Simulation summary

crystal	symmetry	case	method	remark	result
orthorhombic InS (indium(II) sulfide)	Pnnm	fluorine incorporated on the sulfur sublattice (F_S)	r2SCAN with HSE06 band edges	-	(+/−) thermodynamic transition level above the valence band edge 1.72 eV; (+/−) thermodynamic transition level below the conduction band edge 0.48 eV
high-temperature monoclinic bismuth orthophosphate	-	fluorine incorporated on the oxygen sublattice (F_O), Wyckoff position 2e at (0.37, 0.25, 0.6)	DD-RSH-CAM	-	(+/−) thermodynamic transition level above the valence band edge 5.01 eV; (+/−) thermodynamic transition level below the conduction band edge 1.55 eV
cubic Zn3BeSe4	P-43m	nitrogen incorporated on the selenium sublattice (N_Se)	r2SCAN with HSE06 band edges	-	(0/−) thermodynamic transition level above the valence band edge 0.15 eV; (0/−) thermodynamic transition level below the conduction band edge 2.84 eV
orthorhombic KCuZrSe3	Cmcm	potassium vacancy (V_K)	HSE06	-	(0/−) thermodynamic transition level above the valence band edge 0.00 eV; (0/−) thermodynamic transition level below the conduction band edge 1.01 eV
B1 aluminium nitride	-	aluminum vacancy (V_Al)	r2SCAN with HSE06 band edges	further charges may be stable	(2−/3−) thermodynamic transition level above the valence band edge 1.12 eV; (2−/3−) thermodynamic transition level below the conduction band edge 4.93 eV
orthorhombic ZnGa2O4 (zinc gallium oxide)	Imma	cerium incorporated on the zinc sublattice (Ce_Zn)	HSE06	further charges may be stable	(2+/+) thermodynamic transition level above the valence band edge 2.27 eV; (2+/+) thermodynamic transition level below the conduction band edge 1.09 eV
orthorhombic diruthenium trisilicide	-	indium incorporated on the silicon sublattice (In_Si), 8d site (0.13, 0.4, 0.4)	DD-RSH-CAM	-	(0/−) thermodynamic transition level above the valence band edge 0.00 eV; (0/−) thermodynamic transition level below the conduction band edge 0.87 eV
rhombohedral Cs2LiScCl6	R-3m	interstitial lithium (Li_i)	r2SCAN+rVV10 with HSE06 band edges	further charges may be stable	(+/0) thermodynamic transition level above the valence band edge 4.03 eV; (+/0) thermodynamic transition level below the conduction band edge 1.38 eV
α-quartz germanium(IV) oxide	-	nitrogen incorporated on the oxygen sublattice (N_O)	PBE0	the host may rearrange around N_O(+2)	(2+/+) thermodynamic transition level above the valence band edge 1.54 eV
K3AlAs2	P-1	Al on As's site, site 2i at 0.3 0.66 0.81	r2SCAN+rVV10 with HSE06 band edges	-	(+/0) thermodynamic transition level above the valence band edge 0.13 eV; (+/0) thermodynamic transition level below the conduction band edge 1.02 eV; (0/−) thermodynamic transition level above the valence band edge 0.73 eV; (0/−) thermodynamic transition level below the conduction band edge 0.42 eV
monoclinic Mg5ZnO6	C2/m	chlorine incorporated on the oxygen sublattice (Cl_O), 8j site at (0.25, 0.17, 0.25)	HSE06	-	(+/0) thermodynamic transition level above the valence band edge 5.46 eV; (+/0) thermodynamic transition level below the conduction band edge 0.04 eV
triclinic NaPr(SeO4)2	P-1	interstitial oxygen (O_i)	HSE06	4f levels left out	(2+/+) thermodynamic transition level above the valence band edge 0.47 eV; (2+/+) thermodynamic transition level below the conduction band edge 5.31 eV; (+/0) thermodynamic transition level above the valence band edge 2.32 eV; (+/0) thermodynamic transition level below the conduction band edge 3.46 eV; (0/−) thermodynamic transition level above the valence band edge 2.66 eV; (0/−) thermodynamic transition level below the conduction band edge 3.12 eV